Relaxed structures from a DFT study of these cases:
- a 2-atom Ag cluster on bare CoSi2(111), ending in a Si-Co-Si trilayer
- a single Ag adatom on bare CoSi2(111), ending in a Si-Co-Si trilayer
- a 3-atom Ag cluster on bare CoSi2(111), ending in a Si-Co-Si trilayer
- a 4-atom Ag cluster on bare CoSi2(111), ending in a Si-Co-Si trilayer
- a 5-atom Ag cluster on bare CoSi2(111), ending in a Si-Co-Si trilayer
- a 6-atom Ag cluster on bare CoSi2(111), ending in a Si-Co-Si trilayer

They can include metastable forms and reference structures, such as a clean host or a free molecule. Learned potentials proposed many of the starting structures, and made any amorphous part.

A slab (Ag6Co27Si54), relaxed in r2SCAN+rVV10 with the first 27 atoms held:
87
Lattice="11.2586 0 0 -5.6293 9.7502 0 0 0 26.1" pbc="T T F"
Si 0 0 2
Si 3.753 0 2
Si 7.506 0 2
Si -1.876 3.25 2
Si 1.876 3.25 2
Si 5.629 3.25 2
Si -3.753 6.5 2
Si 0 6.5 2
Si 3.753 6.5 2
Co 0 2.167 2.766
Co 3.753 2.167 2.766
Co 7.506 2.167 2.766
Co -1.876 5.417 2.766
Co 1.876 5.417 2.766
Co 5.629 5.417 2.766
Co -3.753 8.667 2.766
Co 0 8.667 2.766
Co 3.753 8.667 2.766
Si 1.876 1.083 3.532
Si 5.629 1.083 3.532
Si 9.382 1.083 3.532
Si 0 4.333 3.532
Si 3.753 4.333 3.532
Si 7.506 4.333 3.532
Si -1.876 7.584 3.532
Si 1.876 7.584 3.532
Si 5.629 7.584 3.532
Si -0.005 2.167 5.031
Si 3.752 2.163 5.041
Si 7.509 2.17 5.029
Si -1.879 5.415 5.03
Si 1.871 5.416 5.047
Si 5.635 5.424 5.035
Si -3.758 8.665 5.034
Si -0.005 8.67 5.041
Si 3.761 8.669 5.034
Co 1.861 1.084 5.847
Co 9.379 1.089 5.838
Co 3.758 4.336 5.841
Co 7.507 4.335 5.838
Co -1.887 7.576 5.848
Co 1.877 7.593 5.841
Co 5.636 1.091 5.86
Co -0.017 4.329 5.857
Co 5.63 7.589 5.869
Si 3.739 0.001 6.595
Si 7.504 -0.001 6.638
Si 1.873 3.256 6.617
Si 5.622 3.26 6.637
Si -0.003 6.506 6.616
Si 3.746 6.504 6.635
Si 11.251 0.001 6.652
Si 9.374 3.253 6.654
Si 7.496 6.506 6.651
Si 1.846 1.076 8.13
Si 5.626 1.088 8.125
Si 9.384 1.087 8.067
Si -0.021 4.328 8.143
Si 3.757 4.344 8.121
Si 7.505 4.344 8.067
Si -1.904 7.572 8.131
Si 1.882 7.59 8.121
Si 5.633 7.592 8.158
Co 3.74 0.004 8.884
Co 1.882 3.265 8.914
Co 0.007 6.511 8.914
Co 3.728 6.494 8.947
Co 7.534 0.001 8.984
Co 11.226 0.02 8.998
Co 9.347 3.238 9.019
Co 5.638 3.286 8.983
Co 7.499 6.476 8.999
Si 3.704 2.184 9.532
Si -0.022 8.636 9.529
Si 7.455 2.147 9.567
Si 0.071 2.22 9.606
Si 1.857 5.419 9.555
Si -1.806 5.47 9.605
Si 5.549 5.488 9.624
Si 3.764 8.578 9.624
Si -3.758 8.677 9.595
Ag 9.435 1.081 10.868
Ag 7.522 4.394 10.868
Ag 3.932 0.113 11.419
Ag 6.814 0.132 11.504
Ag 5.386 2.601 11.505
Ag 5.33 0.921 13.634

A slab (Ag6Co27Si54), relaxed in r2SCAN+rVV10 with the first 27 atoms held:
87
Lattice="11.2586 0 0 -5.6293 9.7502 0 0 0 26.1" pbc="T T F"
Si 0 0 2
Si 3.753 0 2
Si 7.506 0 2
Si -1.876 3.25 2
Si 1.876 3.25 2
Si 5.629 3.25 2
Si -3.753 6.5 2
Si 0 6.5 2
Si 3.753 6.5 2
Co 0 2.167 2.766
Co 3.753 2.167 2.766
Co 7.506 2.167 2.766
Co -1.876 5.417 2.766
Co 1.876 5.417 2.766
Co 5.629 5.417 2.766
Co -3.753 8.667 2.766
Co 0 8.667 2.766
Co 3.753 8.667 2.766
Si 1.876 1.083 3.532
Si 5.629 1.083 3.532
Si 9.382 1.083 3.532
Si 0 4.333 3.532
Si 3.753 4.333 3.532
Si 7.506 4.333 3.532
Si -1.876 7.584 3.532
Si 1.876 7.584 3.532
Si 5.629 7.584 3.532
Si 0.015 2.166 5.038
Si 3.75 2.176 5.021
Si 7.5 2.178 5.038
Si -1.884 5.425 5.025
Si 1.888 5.414 5.02
Si 5.623 5.408 5.021
Si -3.74 8.669 5.025
Si -0.003 8.655 5.025
Si 3.747 8.654 5.038
Co 5.621 1.083 5.819
Co 0.005 4.341 5.819
Co 5.634 7.575 5.819
Co 1.892 1.087 5.874
Co 9.383 1.083 5.87
Co 3.753 4.333 5.869
Co 7.495 4.345 5.874
Co -1.876 7.583 5.889
Co 1.873 7.568 5.874
Si -1.877 3.266 6.608
Si -5.615 9.742 6.608
Si 1.863 9.742 6.608
Si 5.624 3.247 6.658
Si 1.877 3.256 6.658
Si -3.752 6.505 6.671
Si -0.005 6.498 6.671
Si 3.758 6.497 6.658
Si -1.872 9.747 6.671
Si 5.622 1.072 8.046
Si -0.003 4.346 8.046
Si 5.644 7.58 8.046
Si 1.907 1.086 8.158
Si 9.383 1.083 8.153
Si 3.754 4.332 8.154
Si 7.49 4.357 8.158
Si -1.875 7.583 8.177
Si 1.866 7.556 8.158
Co 7.466 0.004 8.911
Co -1.851 3.283 8.912
Co 5.647 9.712 8.912
Co 3.797 0.027 9.017
Co 5.618 3.201 8.984
Co 1.842 3.284 8.985
Co 0.003 6.448 9.017
Co 3.802 6.513 8.985
Co 7.461 6.523 9.016
Si 0.023 2.131 9.527
Si 7.526 2.203 9.527
Si 3.712 8.665 9.528
Si 3.677 2.215 9.617
Si 5.627 5.326 9.617
Si -1.942 5.468 9.609
Si 1.957 5.458 9.617
Si -0.011 8.584 9.608
Si -3.675 8.698 9.608
Ag 5.594 1.096 10.865
Ag 0.028 4.358 10.865
Ag 5.637 7.545 10.865
Ag 8.119 0.069 11.5
Ag 10.891 0.495 11.5
Ag 9.136 2.681 11.5

A slab (Ag6Co27Si54), relaxed in r2SCAN+rVV10 with the first 27 atoms held:
87
Lattice="11.2586 0 0 -5.6293 9.7502 0 0 0 26.1" pbc="T T F"
Si 0 0 2
Si 3.753 0 2
Si 7.506 0 2
Si -1.876 3.25 2
Si 1.876 3.25 2
Si 5.629 3.25 2
Si -3.753 6.5 2
Si 0 6.5 2
Si 3.753 6.5 2
Co 0 2.167 2.766
Co 3.753 2.167 2.766
Co 7.506 2.167 2.766
Co -1.876 5.417 2.766
Co 1.876 5.417 2.766
Co 5.629 5.417 2.766
Co -3.753 8.667 2.766
Co 0 8.667 2.766
Co 3.753 8.667 2.766
Si 1.876 1.083 3.532
Si 5.629 1.083 3.532
Si 9.382 1.083 3.532
Si 0 4.333 3.532
Si 3.753 4.333 3.532
Si 7.506 4.333 3.532
Si -1.876 7.584 3.532
Si 1.876 7.584 3.532
Si 5.629 7.584 3.532
Si 0.002 2.17 5.028
Si 3.76 2.154 5.02
Si 7.503 2.154 5.02
Si -1.864 5.409 5.027
Si 1.869 5.409 5.027
Si 5.631 5.406 5.041
Si -3.738 8.682 5.037
Si 0.002 8.679 5.025
Si 3.742 8.682 5.037
Co 3.751 4.314 5.84
Co 7.512 4.314 5.839
Co -1.863 7.585 5.838
Co 1.867 7.584 5.838
Co 5.631 7.595 5.849
Co 1.887 1.094 5.864
Co 5.631 1.087 5.867
Co 9.376 1.094 5.864
Co 0.002 4.329 5.887
Si 0.002 0.025 6.622
Si -3.74 6.497 6.576
Si 3.744 6.497 6.577
Si -1.868 3.248 6.678
Si 1.871 3.248 6.678
Si 5.631 3.24 6.657
Si 0.002 6.498 6.665
Si -1.872 9.749 6.659
Si 1.876 9.749 6.659
Si 3.745 4.318 8.081
Si 7.52 4.318 8.081
Si -1.852 7.583 8.112
Si 1.859 7.582 8.112
Si 5.632 7.612 8.131
Si 1.889 1.108 8.152
Si 5.633 1.079 8.155
Si 9.376 1.108 8.152
Si 0.003 4.33 8.179
Co 0.004 0.032 8.921
Co -3.739 6.492 8.852
Co 3.746 6.491 8.853
Co 1.911 3.264 9.025
Co 5.633 3.255 9.002
Co 9.354 3.264 9.024
Co 0.003 6.523 8.987
Co -1.867 9.726 8.969
Co 1.874 9.725 8.969
Si 5.633 5.433 9.428
Si -3.744 8.711 9.541
Si 3.751 8.711 9.541
Si 3.753 2.077 9.623
Si 7.511 2.077 9.623
Si 0.003 2.188 9.583
Si -1.812 5.441 9.614
Si 1.817 5.441 9.616
Si 0.003 8.673 9.611
Ag 3.713 4.239 10.955
Ag 7.552 4.237 10.957
Ag -3.157 7.034 11.39
Ag 3.165 7.034 11.39
Ag 5.632 8.663 11.377
Ag 5.633 5.95 11.992

A slab (Ag6Co27Si54), relaxed in r2SCAN+rVV10 with the first 27 atoms held:
87
Lattice="11.2586 0 0 -5.6293 9.7502 0 0 0 26.1" pbc="T T F"
Si 0 0 2
Si 3.753 0 2
Si 7.506 0 2
Si -1.876 3.25 2
Si 1.876 3.25 2
Si 5.629 3.25 2
Si -3.753 6.5 2
Si 0 6.5 2
Si 3.753 6.5 2
Co 0 2.167 2.766
Co 3.753 2.167 2.766
Co 7.506 2.167 2.766
Co -1.876 5.417 2.766
Co 1.876 5.417 2.766
Co 5.629 5.417 2.766
Co -3.753 8.667 2.766
Co 0 8.667 2.766
Co 3.753 8.667 2.766
Si 1.876 1.083 3.532
Si 5.629 1.083 3.532
Si 9.382 1.083 3.532
Si 0 4.333 3.532
Si 3.753 4.333 3.532
Si 7.506 4.333 3.532
Si -1.876 7.584 3.532
Si 1.876 7.584 3.532
Si 5.629 7.584 3.532
Si 0.008 2.171 5.026
Si 3.754 2.155 5.032
Si 7.504 2.165 5.026
Si -1.872 5.414 5.022
Si 1.867 5.422 5.029
Si 5.638 5.42 5.033
Si -3.749 8.671 5.024
Si 0 8.667 5.019
Si 3.75 8.661 5.026
Co 9.387 1.082 5.826
Co 3.751 4.331 5.832
Co -1.873 7.583 5.834
Co 1.877 1.08 5.878
Co 5.632 1.072 5.864
Co -0.003 4.335 5.877
Co 7.515 4.33 5.868
Co 1.864 7.589 5.868
Co 5.636 7.591 5.866
Si 5.624 3.249 6.644
Si 3.747 6.496 6.634
Si 0.002 0.005 6.677
Si 7.51 0.001 6.679
Si -1.871 3.248 6.685
Si 1.878 3.254 6.671
Si -3.748 6.496 6.657
Si 0 6.496 6.684
Si -1.875 9.749 6.677
Si 9.392 1.088 8.053
Si 3.739 4.326 8.114
Si -1.87 7.573 8.065
Si 5.638 7.588 8.139
Si 1.879 1.088 8.171
Si 5.634 1.07 8.156
Si -0.005 4.338 8.171
Si 7.525 4.323 8.157
Si 1.852 7.585 8.156
Co 5.609 3.251 8.935
Co 3.745 6.485 8.92
Co 7.555 0.032 9.008
Co 11.218 0.027 9.021
Co 9.382 3.196 9.022
Co 1.896 3.264 8.982
Co -3.719 6.513 8.977
Co -0.027 6.516 9.02
Co -1.865 9.714 9
Si 5.62 5.375 9.546
Si 3.758 2.164 9.597
Si 7.416 2.214 9.641
Si 1.875 5.415 9.632
Si 3.722 8.6 9.6
Si -3.783 8.721 9.601
Si 0.087 8.718 9.647
Si 0.074 2.235 9.658
Si -1.863 5.325 9.655
Ag 9.352 1.129 10.867
Ag -1.833 7.597 10.866
Ag 6.94 6.427 11.535
Ag 4.045 6.548 11.457
Ag 5.673 8.945 11.536
Ag 5.479 7.282 13.668

A slab (Ag6Co27Si54), relaxed in RPBE with the first 27 atoms held:
87
Lattice="11.2586 0 0 -5.6293 9.7502 0 0 0 26.1" pbc="T T F"
Si 0 0 2
Si 3.753 0 2
Si 7.506 0 2
Si -1.876 3.25 2
Si 1.876 3.25 2
Si 5.629 3.25 2
Si -3.753 6.5 2
Si 0 6.5 2
Si 3.753 6.5 2
Co 0 2.167 2.766
Co 3.753 2.167 2.766
Co 7.506 2.167 2.766
Co -1.876 5.417 2.766
Co 1.876 5.417 2.766
Co 5.629 5.417 2.766
Co -3.753 8.667 2.766
Co 0 8.667 2.766
Co 3.753 8.667 2.766
Si 1.876 1.083 3.532
Si 5.629 1.083 3.532
Si 9.382 1.083 3.532
Si 0 4.333 3.532
Si 3.753 4.333 3.532
Si 7.506 4.333 3.532
Si -1.876 7.584 3.532
Si 1.876 7.584 3.532
Si 5.629 7.584 3.532
Si 3.75 2.175 5.05
Si 1.885 5.415 5.05
Si 5.624 5.41 5.05
Si 0.008 2.163 5.067
Si 7.505 2.176 5.067
Si -1.887 5.424 5.057
Si -3.741 8.673 5.057
Si 0 8.654 5.057
Si 3.745 8.662 5.067
Co 5.624 1.079 5.889
Co -0.001 4.34 5.889
Co 3.753 4.333 5.943
Co 5.635 7.581 5.889
Co 1.889 1.088 5.95
Co 9.382 1.083 5.951
Co 7.496 4.343 5.95
Co -1.877 7.583 5.965
Co 1.873 7.57 5.95
Si -1.879 3.261 6.737
Si -5.619 9.747 6.737
Si 1.868 9.743 6.737
Si 5.626 3.241 6.761
Si 1.871 3.257 6.761
Si -3.753 6.505 6.776
Si -0.004 6.497 6.776
Si 3.762 6.501 6.761
Si -1.872 9.748 6.776
Si 5.627 1.068 8.159
Si -0.012 4.343 8.159
Si 5.644 7.589 8.159
Si 1.896 1.088 8.274
Si 9.382 1.083 8.278
Si 3.753 4.333 8.264
Si 7.492 4.348 8.274
Si -1.877 7.583 8.292
Si 1.871 7.564 8.274
Co 7.461 0.006 9.104
Co 5.613 3.188 9.137
Co -1.848 3.286 9.104
Co 1.831 3.295 9.137
Co 3.815 6.517 9.137
Co 5.646 9.708 9.104
Co 3.799 0.032 9.172
Co 0.005 6.444 9.172
Co 7.455 6.524 9.172
Si 0.02 2.125 9.74
Si 7.531 2.204 9.74
Si 3.707 8.67 9.74
Si 3.659 2.222 9.793
Si 5.628 5.308 9.793
Si -1.947 5.476 9.803
Si 1.971 5.47 9.793
Si -0.016 8.576 9.803
Si -3.666 8.698 9.803
Ag 5.557 1.106 11.126
Ag 0.055 4.385 11.125
Ag 5.646 7.509 11.125
Ag 8.122 0.015 11.809
Ag 10.936 0.526 11.809
Ag 9.086 2.707 11.809

A slab (Ag6Co27Si54), relaxed in RPBE with the first 27 atoms held:
87
Lattice="11.2586 0 0 -5.6293 9.7502 0 0 0 26.1" pbc="T T F"
Si 0 0 2
Si 3.753 0 2
Si 7.506 0 2
Si -1.876 3.25 2
Si 1.876 3.25 2
Si 5.629 3.25 2
Si -3.753 6.5 2
Si 0 6.5 2
Si 3.753 6.5 2
Co 0 2.167 2.766
Co 3.753 2.167 2.766
Co 7.506 2.167 2.766
Co -1.876 5.417 2.766
Co 1.876 5.417 2.766
Co 5.629 5.417 2.766
Co -3.753 8.667 2.766
Co 0 8.667 2.766
Co 3.753 8.667 2.766
Si 1.876 1.083 3.532
Si 5.629 1.083 3.532
Si 9.382 1.083 3.532
Si 0 4.333 3.532
Si 3.753 4.333 3.532
Si 7.506 4.333 3.532
Si -1.876 7.584 3.532
Si 1.876 7.584 3.532
Si 5.629 7.584 3.532
Si 0 2.167 5.06
Si 3.752 2.159 5.054
Si 7.506 2.159 5.054
Si -1.867 5.411 5.059
Si 1.867 5.411 5.059
Si 5.629 5.422 5.067
Si -3.747 8.678 5.061
Si 0 8.675 5.052
Si 3.747 8.678 5.061
Co 1.876 1.093 5.95
Co 5.629 1.088 5.928
Co 9.382 1.093 5.95
Co 3.746 4.323 5.916
Co 7.512 4.323 5.916
Co -1.868 7.581 5.909
Co 1.868 7.581 5.909
Co 5.629 7.604 5.928
Co 0 4.323 5.967
Si -3.748 6.503 6.73
Si 3.747 6.503 6.73
Si 0 0.019 6.774
Si 5.629 3.246 6.761
Si -1.874 3.251 6.799
Si 1.874 3.251 6.799
Si 0 6.494 6.777
Si -1.876 9.746 6.763
Si 1.876 9.746 6.764
Si 3.745 4.329 8.207
Si 7.513 4.329 8.207
Si -1.859 7.574 8.228
Si 1.859 7.574 8.228
Si 5.629 7.616 8.244
Si 1.88 1.103 8.284
Si 5.629 1.082 8.256
Si 9.379 1.103 8.284
Si 0 4.327 8.305
Co 5.629 3.252 9.148
Co -3.739 6.497 9.073
Co 0 6.507 9.145
Co 3.739 6.497 9.073
Co -1.869 9.725 9.11
Co 1.869 9.725 9.11
Co 0 0.023 9.151
Co 1.916 3.272 9.207
Co 9.342 3.272 9.208
Si 5.63 5.446 9.645
Si 3.761 2.072 9.81
Si 7.497 2.072 9.81
Si 0 2.2 9.797
Si -3.73 8.697 9.771
Si 0 8.67 9.797
Si 3.73 8.696 9.77
Si -1.828 5.445 9.858
Si 1.828 5.445 9.858
Ag 3.897 4.18 11.281
Ag 7.361 4.178 11.282
Ag -3.262 6.944 11.698
Ag 3.26 6.945 11.698
Ag 5.629 8.65 11.698
Ag 5.629 5.983 12.959
